Formula; Symmetry; Method; Total DOS at the Fermi energy calculated with SOC [per eV per atom]
Nb9Te8; P1, triclinic; r2SCAN meta-GGA; 0.50